Relaxed structures from a DFT study of Se on As's site at the Ga core of the 90° Shockley partial in GaAs (F-43m)

They can include metastable forms and reference structures, such as a clean host or a free molecule. Learned potentials proposed many of the starting structures, and made any amorphous part.

The defect in the dipole's cell (As287Ga288Se, net moment 1 μB), relaxed in r2SCAN:
576
Lattice="19.6274 -19.6999 0.0151 21.968 19.6999 -0.0305 0 0 16.0337" pbc="T T T"
As 20.436 -16.825 0.026
Ga 22.723 -15.994 0.019
As 15.68 -13.531 0.019
As 22.625 -13.537 0.012
Ga 18 -12.711 0.018
As 10.98 -10.253 0.025
As 17.968 -10.249 0.012
Ga 13.311 -9.416 0.006
Ga 20.288 -9.434 0.007
As 20.322 -6.975 0.005
Ga 22.64 -6.153 -0.001
Ga 29.507 -6.199 0.007
Ga 8.592 -6.124 0.017
Ga 15.7 -6.141 0.004
As 36.227 -3.787 -0.011
As 8.498 -3.666 0.015
As 29.564 -3.743 -0.005
Ga 3.809 -2.869 0.023
Ga 18.189 -2.866 0.001
As 18.528 -0.421 0.001
As 35.45 2.823 0.014
As 21.145 2.875 -0.008
Ga 23.479 3.709 -0.013
Ga 37.759 3.708 0.001
Ga 16.658 3.766 -0.008
As 30.605 6.101 0.023
As 16.715 6.197 -0.002
As 23.585 6.164 -0.006
Ga 19.011 7.001 -0.006
Ga 25.917 6.974 -0.002
Ga 32.941 6.954 0.003
As 19.024 9.445 0
As 25.948 9.435 -0.002
Ga 14.431 10.214 0.016
Ga 21.323 10.266 -0.005
Ga 28.274 10.256 0.008
As 21.281 12.719 -0.003
As 28.245 12.722 -0.004
Ga 16.688 13.474 -0.011
Ga 23.584 13.541 -0.006
As 23.476 15.995 -0.008
Ga 18.851 16.801 -0.01
As 3.466 -0.417 0.095
Ga 1.131 0.418 0.052
Ga 7.895 0.41 0.054
Ga 30.598 3.611 0.064
As 14.404 12.649 0.054
Ga 31.878 -3.014 0.184
Ga 13.96 0.633 0.238
As 32.439 -0.625 0.679
Ga 11.681 0.69 1.147
As 34.711 -0.611 1.763
As 12.237 -3.556 1.851
As 28.774 -0.475 1.916
Ga 24.328 0.426 1.923
As 10.971 2.935 1.901
Ga 8.703 7.009 1.943
As 16.983 -16.818 2.028
Ga 19.285 -15.986 2.028
As 19.169 -13.533 2.019
As 26.047 -13.509 1.992
Ga 14.47 -12.748 2.023
Ga 21.473 -12.715 2.014
As 14.465 -10.262 2.015
As 21.438 -10.26 2.008
As 28.307 -10.261 1.985
Ga 30.615 -9.507 1.994
Ga 9.817 -9.396 2.033
Ga 16.799 -9.436 2.018
Ga 23.74 -9.434 2.005
As 30.604 -7.082 1.998
As 16.839 -6.966 2.02
As 23.767 -6.982 2.001
As 9.825 -6.9 2.019
Ga 19.176 -6.154 2.011
Ga 26.073 -6.175 1.993
Ga 12.172 -6.056 1.953
As 5.022 -3.676 2.035
As 19.304 -3.692 2.013
As 26.163 -3.719 1.986
Ga 35.104 -3.029 2.01
Ga 21.643 -2.857 1.995
Ga 28.469 -2.932 1.993
Ga 14.688 -2.821 1.987
As 21.97 -0.409 1.979
Ga 17.509 0.424 2.033
Ga 39.27 0.427 1.998
As 4.241 2.873 2.009
As 17.722 2.878 2
As 24.64 2.872 1.98
Ga 34.156 3.565 2.012
Ga 20.029 3.707 2
Ga 27.017 3.664 1.987
Ga 6.493 3.752 1.966
Ga 13.212 3.836 1.952
As 27.092 6.135 1.995
As 34.101 6.07 2
As 13.273 6.248 1.994
As 20.13 6.161 2
Ga 29.44 6.94 2.033
Ga 15.58 6.994 2.003
Ga 22.441 6.989 2
As 15.581 9.426 2.018
As 22.473 9.446 2.002
As 29.463 9.429 2.012
Ga 17.871 10.25 2.006
Ga 24.789 10.269 2.002
As 17.828 12.695 2.009
As 24.76 12.729 2.001
Ga 20.114 13.527 2.001
Ga 27.077 13.563 2.004
As 20.002 15.978 1.997
Ga 22.281 16.816 1.992
As 21.962 19.273 2.002
Ga 32.891 -6.302 2.101
Ga 7.336 -2.799 2.053
As 15.208 -0.405 2.056
Ga 4.646 0.426 2.08
As 31.707 2.766 2.118
As 32.853 -3.876 2.21
As 7.031 -0.346 2.195
Ga 31.028 0.383 2.393
Se 11.784 -0.377 3.636
Ga 11.15 -2.867 3.929
As 38.072 -0.43 3.94
Ga 27.65 0.394 3.89
Ga 35.681 0.403 3.931
Ga 9.857 3.802 3.942
As 9.85 6.229 3.939
As 20.439 -16.825 4.031
Ga 22.728 -15.995 4.029
As 15.673 -13.545 4.024
As 22.616 -13.545 4.019
Ga 17.995 -12.722 4.021
Ga 24.906 -12.723 4.01
As 10.981 -10.266 4.03
As 17.968 -10.261 4.017
As 24.863 -10.278 4.007
Ga 27.158 -9.481 3.994
Ga 13.302 -9.394 4.011
Ga 20.287 -9.443 4.012
As 20.324 -6.985 4.009
As 27.154 -7.049 3.998
As 13.322 -6.9 3.988
Ga 29.464 -6.335 4.001
Ga 22.638 -6.156 4.002
Ga 15.681 -6.117 4.023
Ga 8.668 -6.024 4.032
As 29.454 -3.922 3.982
As 36.221 -3.757 4.045
As 22.755 -3.7 3.995
As 15.783 -3.647 4.032
As 8.671 -3.504 4.037
Ga 3.78 -2.878 4.027
Ga 25.07 -2.878 3.986
Ga 18.168 -2.848 4.015
As 3.443 -0.424 4.029
As 25.345 -0.425 3.963
Ga 1.12 0.418 4.014
Ga 20.876 0.425 4.017
Ga 14.145 0.462 4.049
As 28.152 2.822 4.014
As 14.288 2.914 3.954
As 21.159 2.875 3.999
As 35.413 2.852 4.006
As 7.581 2.988 3.996
Ga 16.601 3.703 3.999
Ga 23.495 3.703 3.99
Ga 37.749 3.694 3.992
As 16.685 6.152 4.008
As 23.6 6.164 3.997
Ga 32.942 6.937 4.013
Ga 12.139 7.021 3.999
Ga 18.987 6.973 4.004
Ga 25.933 6.983 3.998
As 12.129 9.444 4.003
As 19.01 9.424 4.008
As 25.971 9.454 4.001
Ga 14.439 10.199 4.031
Ga 21.31 10.255 4.006
Ga 28.303 10.293 4.011
As 21.269 12.709 4.006
As 28.302 12.78 4.003
Ga 16.681 13.495 4.021
Ga 23.57 13.532 4.002
As 23.454 15.986 3.998
Ga 18.84 16.818 3.994
As 18.523 -0.404 4.074
Ga 30.574 3.61 4.115
As 30.596 6.097 4.063
As 14.418 12.624 4.068
Ga 31.668 -3.048 4.208
Ga 8.061 0.595 4.265
As 31.144 -0.642 4.682
Ga 10.267 0.598 5.375
As 28.856 -0.635 5.744
As 10.96 2.914 5.907
As 16.955 -16.826 6.032
Ga 19.265 -16 6.032
As 19.157 -13.543 6.029
As 26.044 -13.509 6.025
Ga 14.505 -12.708 6.028
Ga 21.464 -12.726 6.024
As 21.427 -10.27 6.02
As 28.307 -10.266 5.997
As 14.483 -10.237 6.012
Ga 30.607 -9.483 6.023
Ga 9.818 -9.404 6.035
Ga 16.814 -9.428 6.019
Ga 23.728 -9.447 6.009
As 30.596 -7.059 6.029
As 16.852 -6.966 6.013
As 23.749 -6.998 6.009
As 9.825 -6.908 6.036
Ga 19.186 -6.154 6.012
Ga 26.054 -6.208 6.003
Ga 12.17 -6.065 6.012
As 26.116 -3.762 5.997
As 4.997 -3.703 6.022
As 19.315 -3.698 6.007
As 12.229 -3.563 6.026
Ga 28.416 -3.037 5.968
Ga 21.652 -2.865 6.004
Ga 35.054 -2.92 6.033
Ga 7.296 -2.811 6.035
As 34.747 -0.462 5.981
As 21.984 -0.418 6.011
Ga 24.305 0.434 5.988
Ga 39.232 0.415 5.964
As 4.234 2.876 6.02
As 17.7 2.872 6.01
As 24.624 2.88 6.002
Ga 13.244 3.731 5.986
Ga 20.022 3.694 6.001
Ga 26.985 3.691 5.994
Ga 34.232 3.679 6.048
Ga 6.496 3.752 6.025
As 34.153 6.147 6.017
As 13.259 6.173 5.99
As 20.126 6.152 6.006
As 27.081 6.154 6.01
Ga 8.707 6.999 5.962
Ga 15.559 6.97 6.016
Ga 22.44 6.977 6.002
Ga 29.426 6.965 6.046
As 15.573 9.409 6.034
As 22.47 9.435 6.006
As 29.457 9.444 6.023
Ga 17.866 10.237 6.013
Ga 24.786 10.255 6.006
As 17.829 12.683 6.018
As 24.751 12.714 6.003
Ga 20.11 13.535 6.007
Ga 27.065 13.542 6.004
As 19.999 15.991 6.002
Ga 22.281 16.826 6
As 21.968 19.285 5.983
Ga 32.892 -6.285 6.079
As 32.848 -3.861 6.148
Ga 14.647 -2.783 6.052
As 6.763 -0.398 6.093
Ga 4.475 0.416 6.059
Ga 17.33 0.429 6.068
As 31.899 2.83 6.124
As 14.92 -0.33 6.203
Ga 32.467 0.431 6.407
As 10.204 -0.401 7.665
Ga 10.805 -2.79 7.936
As 25.5 -0.426 7.928
Ga 27.899 0.406 7.879
Ga 9.876 3.768 7.93
As 20.429 -16.828 8.037
Ga 22.717 -15.999 8.034
As 15.677 -13.536 8.037
As 22.619 -13.543 8.028
Ga 17.996 -12.714 8.036
Ga 24.9 -12.687 8.017
As 10.981 -10.258 8.044
As 17.966 -10.252 8.029
As 24.87 -10.246 8.015
Ga 27.172 -9.451 8.001
Ga 13.312 -9.42 8.02
Ga 20.285 -9.436 8.024
As 20.32 -6.977 8.022
As 27.182 -7.011 8.01
As 13.352 -6.942 7.996
Ga 22.638 -6.155 8.016
Ga 29.481 -6.227 8.027
Ga 8.591 -6.126 8.041
Ga 15.701 -6.14 8.018
As 29.516 -3.788 8.01
As 36.205 -3.762 8.025
As 8.498 -3.668 8.044
As 15.828 -3.681 8.012
As 22.759 -3.694 8.012
Ga 3.806 -2.867 8.04
Ga 18.19 -2.866 8.014
Ga 25.081 -2.867 8.001
As 18.53 -0.422 8.013
As 38.198 -0.432 7.996
Ga 1.112 0.414 8.045
Ga 20.855 0.425 7.994
Ga 35.87 0.355 8.001
As 28.191 2.848 7.974
As 35.439 2.815 8.032
As 7.633 2.88 8.005
As 21.145 2.873 8.008
As 14.37 3.006 8.013
Ga 23.48 3.706 8.005
Ga 37.744 3.701 8.02
Ga 16.652 3.762 8.017
As 30.604 6.099 8.044
As 9.845 6.201 7.957
As 16.715 6.194 8.02
As 23.586 6.161 8.011
Ga 32.943 6.947 8.026
Ga 12.139 6.989 7.993
Ga 19.009 7.001 8.012
Ga 25.918 6.971 8.016
As 12.133 9.416 7.998
As 19.023 9.445 8.017
As 25.948 9.433 8.015
Ga 14.428 10.22 8.037
Ga 21.322 10.269 8.01
Ga 28.274 10.254 8.029
As 21.279 12.722 8.01
As 28.244 12.72 8.016
Ga 16.674 13.497 8.014
Ga 23.581 13.543 8.008
As 23.472 15.998 8.002
Ga 18.833 16.809 8.008
As 3.458 -0.416 8.098
Ga 7.908 0.404 8.08
Ga 30.597 3.61 8.09
As 14.396 12.655 8.076
Ga 31.801 -3.009 8.177
Ga 13.884 0.632 8.298
As 32.284 -0.658 8.577
Ga 11.647 0.617 9.335
As 12.24 -3.572 9.878
As 34.679 -0.522 9.93
Ga 24.329 0.423 9.941
As 10.974 2.935 9.917
As 16.978 -16.822 10.043
Ga 19.279 -15.99 10.042
As 19.168 -13.535 10.036
As 26.046 -13.506 10.006
Ga 14.469 -12.75 10.042
Ga 21.472 -12.717 10.03
As 14.465 -10.263 10.032
As 21.435 -10.262 10.026
As 28.308 -10.26 10
Ga 30.617 -9.5 10.013
Ga 16.798 -9.434 10.035
Ga 23.737 -9.437 10.022
As 30.607 -7.076 10.015
As 16.837 -6.964 10.037
As 23.762 -6.985 10.02
As 9.826 -6.901 10.039
Ga 19.174 -6.152 10.028
Ga 26.066 -6.18 10.013
Ga 12.174 -6.056 9.967
As 19.302 -3.691 10.03
As 26.154 -3.725 10.009
Ga 21.641 -2.858 10.013
Ga 28.457 -2.938 10.013
Ga 35.103 -2.919 10.041
Ga 14.682 -2.807 9.997
As 28.749 -0.48 9.96
As 21.969 -0.41 9.995
Ga 17.503 0.418 10.044
Ga 39.282 0.421 10.007
As 4.238 2.872 10.022
As 17.723 2.873 10.018
As 24.641 2.87 9.998
Ga 34.17 3.55 10.043
Ga 20.027 3.705 10.016
Ga 27.018 3.662 10.006
Ga 6.489 3.756 9.983
Ga 13.214 3.83 9.986
As 27.092 6.134 10.013
As 34.103 6.061 10.022
As 13.274 6.246 10.015
As 20.131 6.159 10.016
Ga 8.704 7.01 9.959
Ga 15.578 6.996 10.023
Ga 22.441 6.989 10.016
As 15.581 9.429 10.036
As 22.473 9.446 10.017
As 29.463 9.426 10.032
Ga 17.87 10.254 10.021
Ga 24.788 10.27 10.018
As 17.827 12.7 10.021
As 24.76 12.731 10.016
Ga 20.113 13.531 10.015
Ga 27.076 13.566 10.023
As 20.002 15.98 10.006
Ga 22.281 16.816 10.004
As 21.973 19.273 10.008
Ga 9.817 -9.396 10.051
Ga 32.886 -6.259 10.116
As 5.022 -3.672 10.05
Ga 7.339 -2.795 10.089
As 15.214 -0.398 10.073
Ga 4.649 0.425 10.088
As 31.717 2.747 10.132
Ga 29.442 6.936 10.054
As 32.857 -3.832 10.2
As 7.034 -0.34 10.221
Ga 31.023 0.36 10.373
As 11.76 -0.364 11.655
Ga 11.182 -2.751 11.934
Ga 27.633 0.398 11.919
Ga 35.829 0.401 11.908
Ga 9.856 3.808 11.944
As 20.438 -16.825 12.045
Ga 22.727 -15.995 12.044
As 15.683 -13.537 12.042
As 22.618 -13.545 12.035
Ga 18.001 -12.715 12.038
Ga 24.908 -12.721 12.025
As 10.981 -10.266 12.048
As 17.971 -10.255 12.034
As 24.865 -10.276 12.023
Ga 27.161 -9.479 12.01
Ga 13.302 -9.392 12.027
Ga 20.288 -9.439 12.03
As 20.323 -6.982 12.027
As 27.158 -7.047 12.015
As 13.321 -6.9 12.005
Ga 29.466 -6.328 12.016
Ga 22.636 -6.155 12.022
Ga 15.677 -6.111 12.039
Ga 8.669 -6.006 12.048
As 29.463 -3.916 12
As 36.237 -3.751 12.039
As 22.753 -3.7 12.017
As 15.776 -3.643 12.046
Ga 3.78 -2.878 12.042
Ga 25.068 -2.879 12.01
Ga 18.16 -2.848 12.032
As 3.45 -0.423 12.04
As 25.333 -0.426 11.989
As 38.185 -0.426 12.005
Ga 1.131 0.42 12.024
Ga 20.874 0.424 12.032
As 28.152 2.821 12.033
As 35.44 2.847 12.037
As 14.291 2.875 11.969
As 21.159 2.875 12.015
As 7.575 3 12.01
Ga 16.587 3.693 12.014
Ga 23.494 3.703 12.006
Ga 37.756 3.703 12.013
As 16.685 6.146 12.023
As 9.85 6.236 11.957
As 23.599 6.165 12.013
Ga 32.944 6.937 12.028
Ga 12.139 7.026 12.016
Ga 18.985 6.97 12.018
Ga 25.931 6.985 12.013
As 12.131 9.45 12.02
As 19.011 9.421 12.02
As 25.971 9.456 12.017
Ga 14.438 10.214 12.045
Ga 21.309 10.255 12.021
Ga 28.302 10.297 12.027
As 21.27 12.708 12.019
As 28.305 12.783 12.019
Ga 16.687 13.505 12.032
Ga 23.57 13.532 12.017
As 23.454 15.986 12.011
Ga 18.862 16.82 12.015
As 8.697 -3.496 12.052
As 18.526 -0.405 12.085
Ga 14.056 0.405 12.056
Ga 30.584 3.59 12.127
As 30.601 6.084 12.082
As 14.42 12.641 12.076
Ga 31.681 -3.038 12.211
Ga 8.063 0.612 12.305
As 31.176 -0.635 12.721
Ga 10.304 0.606 13.331
As 28.872 -0.62 13.759
As 34.83 -0.464 13.944
As 10.945 2.923 13.922
As 19.164 -13.537 14.046
As 26.045 -13.502 14.043
Ga 14.508 -12.702 14.044
Ga 21.47 -12.721 14.041
As 21.432 -10.265 14.036
As 28.311 -10.259 14.015
As 14.483 -10.231 14.031
Ga 30.611 -9.475 14.039
Ga 9.817 -9.399 14.049
Ga 16.814 -9.423 14.037
Ga 23.733 -9.443 14.026
As 16.85 -6.962 14.03
As 23.755 -6.993 14.027
As 30.606 -7.047 14.043
As 9.826 -6.905 14.048
Ga 19.184 -6.152 14.031
Ga 26.062 -6.202 14.021
Ga 12.17 -6.056 14.027
As 26.132 -3.756 14.018
As 4.996 -3.702 14.037
As 19.31 -3.696 14.025
As 12.227 -3.566 14.025
Ga 28.434 -3.02 13.984
Ga 21.647 -2.863 14.023
Ga 35.09 -2.927 14.029
Ga 7.298 -2.813 14.031
As 21.975 -0.416 14.031
Ga 24.293 0.438 14.009
Ga 39.316 0.425 13.996
As 4.232 2.877 14.037
As 17.703 2.871 14.022
As 24.623 2.882 14.019
Ga 13.234 3.723 13.976
Ga 20.022 3.695 14.016
Ga 26.983 3.696 14.008
Ga 6.493 3.76 14.036
As 13.261 6.169 14.003
As 20.126 6.153 14.021
As 27.08 6.158 14.025
As 34.156 6.152 14.035
Ga 8.709 7.004 13.978
Ga 15.558 6.971 14.026
Ga 22.439 6.979 14.017
As 15.575 9.41 14.045
As 22.47 9.436 14.022
As 29.458 9.444 14.037
Ga 17.869 10.232 14.025
Ga 24.785 10.256 14.021
As 17.837 12.676 14.023
As 24.75 12.714 14.019
Ga 20.118 13.53 14.025
Ga 27.064 13.544 14.016
As 20.013 15.983 14.02
Ga 22.293 16.823 14.021
As 22.024 19.285 14.019
As 16.97 -16.823 14.053
Ga 19.275 -15.994 14.052
Ga 32.902 -6.275 14.093
Ga 14.639 -2.786 14.072
As 6.749 -0.402 14.11
Ga 4.468 0.415 14.079
Ga 17.34 0.427 14.079
As 31.921 2.815 14.149
Ga 34.251 3.687 14.055
Ga 29.427 6.964 14.057
As 32.873 -3.843 14.156
As 14.95 -0.337 14.195
Ga 32.585 0.429 14.417
As 10.177 -0.4 15.641
Ga 10.804 -2.782 15.923
As 25.496 -0.421 15.942
Ga 27.893 0.413 15.883
Ga 35.934 0.382 15.924
Ga 9.871 3.774 15.937
Ga 24.906 -12.68 16.036
As 24.879 -10.237 16.033
Ga 27.183 -9.437 16.019
As 27.202 -6.991 16.026
As 13.349 -6.937 16.014
As 15.827 -3.682 16.03
As 22.762 -3.693 16.028
Ga 25.083 -2.864 16.014
As 38.239 -0.434 16.007
Ga 20.852 0.427 16.017
As 7.629 2.884 16.018
As 28.19 2.853 15.987
As 14.372 3.019 16.015
As 9.844 6.205 15.977
Ga 12.14 6.989 16.001
As 12.134 9.416 16.013
